Crystal; Symmetry; Case; Functional; Remark; Result
AlNiF6; R-3, No. 148; -; r2SCAN meta-GGA; without LO-TO splitting; ω_max(Γ) 648 cm^-1
Sr2ScRuO6; Fm-3m, No. 225; same cell size and shape as Ba2ScRuO6; rMS-RPBEl; -; computed bandgap energy 0.4 eV
LiLaTe2; R-3m; -; GGA-PBEsol; -; "elastic modulus C13 22.47 GPa; elastic modulus C33 47.49 GPa; elastic modulus C44 15.44 GPa; νH 0.284; longitudinal wave speed cL in a polycrystal 3.206 km s⁻¹; shear sound speed (polycrystalline) 1.761 km s⁻¹"
CaLa2TiO6; C2/m, No. 12; -; MACE-MPA-0 (machine-learned potential); -; cell volume per atom 14 Å³/atom
CoAuIn; Imma; -; GGA-PBEsol; -; ΘD (elastic) 283.9 K
Ga3InN4; R3m, No. 160; -; r2SCAN+D3(BJ)-ATM; -; softest optical mode frequency at q = 0 (negative if unstable) 75.71 cm^-1
YRu; P63/mmc, No. 194; -; optB88-vdW; -; "electronic DOS in a window of about ±0.2 eV centered on the Fermi energy 0.434 states/eV per atom; average vF 6.376 10⁵ m/s"
Cd2HgZnSe4; P-4m2; -; GAM; -; heat of formation -0.4 eV per atom
PdPt2Sb2; R-3m, No. 166; ε = +2% along [1-100], all other strain components zero; r2SCAN meta-GGA; -; "electronic DOS in a window of about ±0.2 eV centered on the Fermi energy 0.362 states/eV per atom; total energy per atom referenced to zero strain 4.184 meV/atom; σ (uniaxial, tension positive) 3.266 GPa"
Ge3Si6C; Cm, No. 8; ε = +3% along [001], all other strain components zero; MACE-MPA-0 (machine-learned potential); -; softest optical mode frequency at q = 0 (negative if unstable) 97.23 cm^-1
Al3BN3P; P3m1, No. 156; same cell size and shape as Ga3BN3P; HSE06 hybrid DFT; -; computed bandgap energy 2.1 eV
CsAg2Cl3; Immm, No. 71; -; DFT-LDA; -; heat of formation -1.1 eV per atom
Lu2PdZnO6; R-3, No. 148; -; r2SCAN+rVV10; -; cell volume per atom 11 Å³/atom
TaZr3Ga2; Fmm2, No. 42; -; MACE-MPA-0 (machine-learned potential); -; cell volume per atom 19 Å³/atom
TaNi2Si2; I4/mmm, No. 139; -; PET-OMat-S (machine-learned potential); -; "elastic modulus C44 87.71 GPa; νH 0.345; longitudinal wave speed cL in a polycrystal 5.628 km s⁻¹; shear sound speed (polycrystalline) 2.735 km s⁻¹; ΘD (elastic) 390.2 K"
NbCoNiSi2; I-4m2; -; WC; -; total magnetic moment per atom 0.1 μB per atom
CuCd2InSe4; Cm, No. 8; biaxial ε∥ = +1%, (010) plane; GGA-PBEsol; -; "total energy per atom referenced to zero strain 1.358 meV/atom; average in-plane normal stress (+ tensile, − compressive) 0.838 GPa"
CoPdAgIn; Pmmm, No. 47; same cell size and shape as PtPdAgIn; GGA-PBEsol; -; softest optical mode frequency at q = 0 (negative if unstable) 65.13 cm^-1
Ba2OsBiO6; R-3, No. 148; ε = +1.5% along [1-100], all other strain components zero; HSE06 hybrid DFT; not the ground state; "maximum spin magnetic moment on a single atom 1.702 Bohr magnetons; total energy per atom referenced to zero strain 2.080 meV/atom; σ (uniaxial, tension positive) 2.988 GPa"
Fr2KH3; I4/mmm, No. 139; -; r2SCAN meta-GGA; -; hole eff. mass (directional harmonic avg.) 0.763 m_e
Ag2PbSiS2Se2; Fmm2, No. 42; -; HSE06 hybrid DFT; -; heat of formation -0.5 eV per atom
InAl4Sb5; Imm2, No. 44; -; DFT-LDA; doubtful; average electron effective mass 0.29 m_e
ScTe; P63/mmc, No. 194; biaxial ε∥ = +1.6%, (0001) plane; GGA-PBEsol; -; softest optical mode frequency at q = 0 (negative if unstable) 76.46 cm^-1
Ca2ZnWO6; I4/m, No. 87; -; HSE06 hybrid DFT; -; computed bandgap energy 4.7 eV